Computed values

| crystal | symmetry | functional | magnetic moment [μB per atom] |
|---|---|---|---|
| hexagonal SrZnOS | No. 186 | PBE | 0.00 |
| hexagonal Hg3AsS4Cl | No. 186 | HSE06+D3 | 0.00 |